Computed values

compound	space group	case	method	remark	result
monoclinic NaCrCl4	C2/c	-	r2SCAN+U+rVV10	-	opposite-spin valence band edge below the VBM 0.11 eV; energy separation between the spin-up and spin-down conduction band minima 1.11 eV
CaPd2Sn2	C2/m	119Sn Mössbauer spectrum	r2SCAN	-	Sn Mössbauer isomer shift with respect to CaSnO3 or SnO2 1.89 mm/s; Sn quadrupole splitting -1.24 mm/s; electric field gradient Vzz at Sn 14.9 ×10²¹ V/m²; EFG asymmetry parameter η at the Sn site 0.00
monoclinic Ca3Ru2Ge4	C2/m	-	r2SCAN	metallic, and in good metals electrons carry most of the heat	bulk modulus divided by modulus of rigidity 1.90; P-wave velocity VP 4.77 km/s; shear-wave speed cs 2.65 km/s; mean sound velocity vm 2.95 km/s; Debye temperature θD 320 K; theoretical minimum κL 0.74 W/(m·K)
tetragonal BaLaAg2	P4/mmm	-	r2SCAN	-	density of states at the Fermi level 1.06 per eV per atom